Simulation summary

Compound	Symmetry	System	Method	Result	measured
LiCaP	Pnma	-	r2SCAN meta-GGA	theoretical direct gap Eg^dir 1.66 eV	-
PoTeSe	No. 160	-	r²SCAN+rVV10	theoretical energy gap of a single layer in vacuum 1.27 eV	-
Sc2Fe	No. 140	-	DFT (PBE)	volume 19 Å3/atom	-
Fe3Al2Cr3O12	R3	-	r2SCAN meta-GGA	bulk modulus B 229 GPa	-
Mn2CoSb	No. 63	-	r2SCAN meta-GGA	crystallographic density Dx 7.93 g/cm^3; cohesive energy Ec 3.47 eV atom⁻¹	-
HfVF8	Cccm	-	r²SCAN+rVV10	crystallographic density Dx 4.71 g/cm^3; energy relative to competing phases 27 meV per atom; cohesive energy Ec 5.47 eV atom⁻¹	-
Pd2CuAl	No. 123	-	r2SCAN meta-GGA	ΔEf -0.6 eV atom⁻¹	-
LaGdSc2O6	Pmc21	-	DFT (PBE)	largest atom-resolved magnetic moment 6.80 Bohr magnetons; saturation magnetization 0.00 T; ferromagnetic stabilization energy relative to the lowest competing magnetic order -1 meV per magnetic atom	-
cubic Zr2C	Fd-3m	-	rev-vdW-DF2	crystallographic density Dx 6.27 g/cm^3; energy relative to competing phases 1 meV per atom; N(EF) 0.28 per eV per atom	-
NaCaBe2F7	Pna21	-	a fit to the RPA's screening (on r²SCAN's bands)	screening wave vector 1.44 Å⁻¹	-
MgSi(OH)6	No. 146	-	r²SCAN+D3	net magnetization 0.0 μ_B/atom	-
ordered NaMg0.5Hg1.5	No. 194	-	r2SCAN meta-GGA	ΔEf -0.2 eV atom⁻¹	-
V3O7 (trivanadium heptaoxide)	No. 9	-	r²SCAN+U	volume 10 Å3/atom	-
LaAuSn	No. 186	treated as non-magnetic	r2SCAN meta-GGA	ΔEf -1.0 eV atom⁻¹	-
EuRhGa3	No. 63	-	r2SCAN meta-GGA	shear modulus 41.6 GPa; Young's modulus E 108 GPa	-
KMgInSb2	No. 62	-	r²SCAN+rVV10	crystallographic density Dx 4.32 g/cm^3; energy relative to competing phases 28 meV per atom; cohesive energy Ec 2.69 eV atom⁻¹	-
ZrNCl (zirconium chloronitride)	No. 166	-	HSE06 hybrid DFT	net magnetization 0.0 μ_B/atom	-
Mg2ZnF6	No. 141	-	DFT (PBE)	net magnetization 0.0 μ_B/atom	-
Ni3PdS4	P42/m	-	DFT (PBE)	volume 15 Å3/atom	-
KAuS2	No. 127	-	r2SCAN meta-GGA	shear modulus 14 GPa; Young's modulus E 37 GPa	-
MnWI5	No. 40	-	r²SCAN+U+rVV10	net magnetization 0.0 μ_B/atom	-
RbF3	I4/mcm	-	PBE0	volume 19 Å3/atom	-
ScPd2Ga7	No. 139	treated as non-magnetic	r2SCAN meta-GGA	volume 17 Å3/atom	-
Na3AlF6	Immm	-	r2SCAN meta-GGA	ΔEf -3.3 eV atom⁻¹	Na3AlF6 (cryolite, P21/c): formation enthalpy = -3318 kJ/mol (298 K)
NaBeSb	No. 194	-	HSE06 hybrid DFT	theoretical direct gap Eg^dir 2.12 eV; crystallographic density Dx 3.69 g/cm^3; energy relative to competing phases -4 meV per atom	density = 3.71 g/cm³ (Ni2In type, directly measured density)
Zr5CuSi3	No. 193	-	r2SCAN meta-GGA	volume 18 Å3/atom	-
Tl2MgThS4	C2/c	-	r²SCAN+rVV10	volume 26 Å3/atom	-
Mn3GeN4	No. 121	-	r2SCAN meta-GGA	largest atom-resolved magnetic moment 3.53 Bohr magnetons; saturation magnetization 0.38 T; magnitude of the spin polarization at the Fermi level 100 %; ferromagnetic stabilization energy relative to the lowest competing magnetic order -192 meV per magnetic atom	-
Pb3TiO5	P1	-	r²SCAN+rVV10	volume 17 Å3/atom	-
Be3H4Cl2	No. 5	-	HSE06 hybrid DFT	ΔEf -0.5 eV atom⁻¹	-
HgSc2F8	No. 12	-	r2SCAN meta-GGA	net magnetization 0.0 μ_B/atom	-
(N2S3)(AsF6)2	C2	-	r²SCAN+D4	volume 14 Å3/atom	-